With r²SCAN + T-matrix and Boltzmann transport, we obtain for a Ge substitutional on C in 4H-silicon carbide (4H polytype, hexagonal (h) C site, charge +1, 1 unpaired electron, no free-carrier scattering, averaged over directions) (remark: this method missed its lab check on dopants that give free carriers; the defect's scattering is probably a little low; leaves out scattering by the defect's spin or reorientation; rough, as its electronic state depends on the k-points) a number density of defects degrading the 300 K lattice thermal conductivity by 10% of 1.6e+18 cm⁻³ and a number density of defects degrading the 300 K lattice thermal conductivity by 50% of 3.6e+19 cm⁻³.